Simulation summary

compound	space group	case	method	remark	net magnetic moment of the simulation cell (spin only) [μ_B]	maximum local spin moment [μ_B]
silver chromium diselenide (AgCrSe$_{2}$)	R3m, no. 160	Pb$_{Ag}$, doped at 1 in 7, biaxially strained by +1% in the (0001) plane	r²SCAN+rVV10	-	22	3.144
Ag$_{3}$Na$_{5}$O$_{4}$	I4/mmm, no. 139	V$_{Na}^{×}$ (10-fold site), calculated in a cell of 24 atoms	PBE	-	0.998	0.223
willemite-II silicon nitride	-	V$_{N}^{×}$, calculated in a cell of 28 atoms	PBEsol+D3(BJ)	-	1	0.201
germanium nitride (Ge$_{3}$N$_{4}$)	I$\bar{4}$3d, no. 220	V$_{N}^{×}$, calculated in a cell of 28 atoms	LDA	-	0.926	0.189
rutile titanium dioxide	P4$_{2}$/mnm, no. 136	V$_{Ti}^{×}$, calculated in a cell of 24 atoms	PBEsol	doubtful: the moment doesn't fit the electron count, so bands are partly filled on this k-mesh	2.2	0.294
GeSiN$_{2}$O	Cm, no. 8	In$_{Si}$, sublattice concentration 1/6	vdW-DF-C09	-	1	0.202
YCoGa5	P4/mmm	neutral Co interstitial, 28-atom cell	PBE	doubtful	0.711	0.520
GeSi$_{3}$	P3m1, no. 156	H$_{i}^{×}$, calculated in a cell of 48 atoms	PBE	doubtful	0.495	0.021